Calculated properties

La2Ni4CuGa3 (space group P-4m2, no. 115)
functional: r2SCAN
electric field gradient V_zz at La: -2.03 ×10²¹ V/m²
η of the EFG at La: 0.13
La quadrupolar coupling magnitude: 10.1 MHz
highest La NQR frequency: 2.16 MHz
electric field gradient V_zz at Cu: 1.46 ×10²¹ V/m²
η of the EFG at Cu: 0.00

Cs3BaPb2Cl9 (space group P-3m1)
functional: r²SCAN+rVV10
Pb–Cl nearest-neighbor distance: 2.80 Å
Ba–Cl nearest-neighbor distance: 2.98 Å
Cs–Cl nearest-neighbor distance: 3.64 Å

HfTaMn2 (space group P4/mmm, no. 123)
functional: r2SCAN
logarithmic derivative of the magnetic moment with respect to volume: 4.73
bulk modulus under hydrostatic loading: 201 GPa

Ni14CuSn (space group Amm2, no. 38)
functional: r2SCAN
average Ni Bader charge: -0.04 e
average Cu Bader charge: -0.04 e
average Sn Bader charge: 0.55 e

Mo3PtN (space group Pm-3m, no. 221)
functional: r2SCAN
Mo–N nearest-neighbor distance: 2.04 Å
Mo–Pt nearest-neighbor distance: 2.88 Å

VMnFeSi (space group F-43m, no. 216)
functional: r2SCAN
DOS at E_F: 0.065 per eV per atom

C7H6ClNO (space group P21/c)
functional: HSE06
calculated VBM–CBM gap: 3.99 eV

HfTaB3 (space group Cmcm, no. 63)
functional: r2SCAN
N_5d(E_F) of Hf in states/(eV·Hf atom): 0.18
N_5d(E_F) of Ta in states/(eV·Ta atom): 0.33
N_2p(E_F) of B in states/(eV·B atom): 0.046

Ba6Ga3O (space group P2_1, no. 4)
functional: r2SCAN
magnetization M: 0.10 Bohr magnetons per atom

KHPo (space group Pm, no. 6)
functional: r²SCAN+rVV10
electric field gradient V_zz at Po: 173 ×10²¹ V/m²
η of the EFG at Po: 0.07

Ca2PdNbO6 (space group P21/m)
functional: r2SCAN
separation of the two highest valence bands in the VBM spin channel: 0.00 eV

LuAuAl (space group P-62m)
functional: r2SCAN
optical absorption per unit volume of a small spherical particle in water between 400 and 700 nm: 16 μm²/μm³
optical absorption per unit volume of a small spherical particle in water between 700 and 1350 nm: 4.8 μm²/μm³

TlCuRhBr6 (space group C2, no. 5)
functional: r²SCAN+rVV10 shifted to the HSE06 gap
RI (long-wavelength limit): 2.53
high-frequency dielectric constant ε_∞: 6.41
index of refraction at 589 nm: 2.30
zero-frequency electronic birefringence Δn(0): 0.178
birefringence at 589 nm: 0.542
energy at which direct absorption first reaches 1 per micrometre: 1.45 eV

C6H38B2MgN18 (space group R-3, no. 148)
functional: HSE06
calculated smallest valence-to-conduction band separation at the same k-point: 6.44 eV
bandgap calculated with spin–orbit coupling (SOC): 6.31 eV

Tl2VHCl6 (space group P2_1/c, no. 14)
functional: HSE06
calculated smallest valence-to-conduction band separation at the same k-point: 2.57 eV
bandgap calculated with spin–orbit coupling (SOC): 2.51 eV

KCu2Br2Cl (space group Cmcm, no. 63)
functional: r²SCAN+rVV10
hole effective mass along the c axis: 4.2 mₑ
m_h* along a: 34 mₑ
m_h* along b: 34 mₑ

La4CuAu3 (space group Pmm2, no. 25)
functional: r2SCAN
average atomic basin volume of lanthanum from Bader analysis: 24.4 Å3
average atomic basin volume of copper from Bader analysis: 25.4 Å3
average atomic basin volume of gold from Bader analysis: 31.5 Å3

Y3Sc2Sn3 (space group P6_3/mcm, no. 193)
functional: r2SCAN
electric field gradient V_zz at Sn: 11.1 ×10²¹ V/m²
η of the EFG at Sn: 0.55

Eu7Au3 (space group P6_3mc, no. 186)
functional: r2SCAN
calculated VBM–CBM gap: 0.00 eV

Ca3Ni6Zn2 (space group Im-3m, no. 229)
functional: r2SCAN
stiffness coefficient c11: 133 GPa
stiffness coefficient c12: 64.4 GPa
stiffness coefficient c44: 55.3 GPa

MgMn4Si8O22 (space group P-1, no. 2)
functional: HSE06
calculated VBM–CBM gap: 1.51 eV

Y3CoGa3 (space group C2/m, no. 12)
functional: r2SCAN
Co–Ga nearest-neighbor distance: 2.44 Å
first-neighbor distance r(Ga–Ga): 2.59 Å
Y–Ga nearest-neighbor distance: 2.96 Å

Pa2AmO7 (space group R-3m, no. 166)
functional: r2SCAN
convex hull distance ΔE_hull: 21 meV/atom
energy of cohesion: 7.10 eV atom⁻¹
crystal density: 10.1 g/cm^3
formation energy E_f calculated with spin–orbit coupling (SOC): -3.664 eV atom⁻¹

Mn5NiRh4 (space group P4/mmm, no. 123)
functional: r2SCAN
resistivity × MFP, worst axis: 14.9 ×10⁻¹⁶ Ω m²
spin polarisation of the current: 39 %